Calculated properties

[r2SCAN] TaC (space group Fm-3m), Au_C: Bader charge of Au = -1.13 e, magnetic moment of Au = 0.0 μB, relaxation volume = 16.5 Å³, shortest Au-Ta distance = 2.51 Å, shortest Au-C distance = 3.17 Å